Computed values

With transition-state theory on HSE06-D3(BJ)//r2SCAN+rVV10, we obtain for the reaction O-H* + CoCp(CO)2 → O-Co(CO)2* + CpH (CoCp(CO)2 = dicarbonyl(cyclopentadienyl)cobalt) on a-HfO2 slab with 6.7 surface OH per nm² (1.19 nm² cell, gas at 10 Pa) (remark: r2SCAN+rVV10 missed its lab check on sticking probabilities; one patch of a glass that a learned potential made; other bonds change too; the saddle may be that of another motion; with estimated vibrations) a log10 of the net rate per site in s⁻¹, ignoring competing reactions (150 °C) of -13.3, a log10 of the net rate per site in s⁻¹, ignoring competing reactions (250 °C) of -10.9, a log10 of the net rate per site in s⁻¹, ignoring competing reactions (350 °C) of -9.2 and a log10 of the net rate per site in s⁻¹, ignoring competing reactions (450 °C) of -8.0.
With transition-state theory on r2SCAN+rVV10, we obtain for H2 adsorbed on a full inhibitor layer of HCOOH (bound by HCOOH → CHO2* + ½ H2; 7.4 per nm²) on pristine W(110) (1.48 nm² cell, gas at 10 Pa) (remark: this method missed its lab check on layers' densities and losses) a log10 of the equilibrium fractional coverage by the intact molecule, ignoring reactions (250 °C) of -8.0.
Calculations on the reaction Ru(tmm)(CO)3 → C7H5O3Ru* + H* (by C-H scission; Ru(tmm)(CO)3 = tricarbonyl(trimethylenemethane)ruthenium) at a full inhibitor layer of diethyl sulfide (bound by Et2S → C2H5S* + C2H5*; 2.5 per nm²) on pristine Ru(0001) (1.57 nm² cell) with r2SCAN+rVV10 (remark: not checked against measurements; from a constrained structure, not a true saddle; the inhibitors move aside, over an unknown barrier; the top may be a constrained point on the way into the layer) yield a transition-state energy (relative to the separated reactants) of 0.40 eV and a shift of the transition-state energy by the inhibitor (inhibited less uninhibited surface, each at its best site) of 4.03 eV.
Calculations on the reaction Hf(MeCp)2Me2 → Hf(MeCp)2Me* + Me* (Hf(MeCp)2Me2 = dimethylbis(methylcyclopentadienyl)hafnium) at a full inhibitor layer of butanethiol (bound by BuSH → C4H9S* + ½ H2; 6.1 per nm²), less one molecule per cell, on bare Cu(111) (1.48 nm² cell, gas at 10 Pa) with transition-state theory on rev-vdW-DF2//r2SCAN+rVV10 (remark: not checked against measurements; a higher saddle may lie on the way; a product has no bond to the surface, and might desorb; a surface atom is drawn up, over an unknown barrier; from a constrained structure, not a true saddle; its electronic state is in doubt; the inhibitors move aside, over an unknown barrier; the product can fall back, so it assumes a further step that takes 1 s; with estimated vibrations) yield a log10 of the net rate per site in s⁻¹, ignoring competing reactions (150 °C) of -35.0, a log10 of the net rate per site in s⁻¹, ignoring competing reactions (250 °C) of -29.7 and a log10 of the net rate per site in s⁻¹, ignoring competing reactions (350 °C) of -27.1.
Calculations on the reaction C8H11O2Si* + H2 → C8H12O2Si + H* at a full inhibitor layer of trimethoxy(phenyl)silane (bound by SiPh(OMe)3 → SiC8H11O2* + CH3O*; 1.1 per nm²) on TiN (100), bare (1.78 nm² cell, gas at 10 Pa) with transition-state theory on r2SCAN+rVV10 (remark: this method missed its lab check on layers' densities and losses; its electronic state is in doubt; other bonds change too) yield a log10 of the net rate per site in s⁻¹, ignoring competing reactions (150 °C) of -23.8, a log10 of the net rate per site in s⁻¹, ignoring competing reactions (250 °C) of -18.9, a log10 of the net rate per site in s⁻¹, ignoring competing reactions (350 °C) of -15.6 and a log10 of the net rate per site in s⁻¹, ignoring competing reactions (450 °C) of -13.2.
Calculations on the reaction O-H* + Ta(NtBu)(NMe2)3 → O-Ta(NtBu)(NMe2)2* + HNMe2 (Ta(NtBu)(NMe2)3 = (tert-butylimido)tris(dimethylamido)tantalum) at a full inhibitor layer of (dimethylamino)trimethylsilane (bound by SiMe3(NMe2) + H* → SiC3H9* + C2H7N; 2.8 per nm²) on amorphous SiO2 with 4.1 OH per nm² (1.45 nm² cell) with ωB97M-V//r2SCAN+rVV10 (remark: not checked against measurements; from a constrained structure, not a true saddle; one patch of a glass that a learned potential made; the slab has a lower form) yield a transition-state energy (relative to the separated reactants) of 1.01 eV, an activation barrier (from the adsorbed state) of 1.80 eV and a shift of the transition-state energy by the inhibitor (inhibited less uninhibited surface, each at its best site) of 2.26 eV.